DFT results

According to r2SCAN, the (101) surface plane of NiRuGa2 (P4/mmm) (nonmagnetic calculation) has a work function φ of 4.69 eV.
According to HSE06, ScAlCO (P63mc) has a calculated bandgap of 2.20 eV.